First-principles data

* Ge3≡Ge• dangling bond near the HfO2/Ge(001) interface, 0.6 Å into the Ge from interface 1, the upper (001) face of Ge against HfO2, total charge +1, reaction: Ge-H + H on an anion → bare Ge + H2: HISS (remark: one path at one site in one model; an end point may not be fully relaxed; may include a change elsewhere in the stack; the path dips below its start; the path dips below its end; not checked against measurements) ΔE = E_final − E_initial 2.35 eV
* a Ge dangling bond (backed by two Si and one Ge) near the interface of SiO2 on relaxed Si0.5Ge0.5(001), 0.9 Å into the Si0.5Ge0.5 from interface 1, total charge 0, reaction: Ge• + HCl → Ge-Cl + H: HISS (remark: one path at one site in one model; the released atom ends up bonded, not free; an end point may not be fully relaxed; the path dips below its start; the path dips below its end; the products have a lower arrangement; not checked against measurements) ΔE = E_final − E_initial -0.33 eV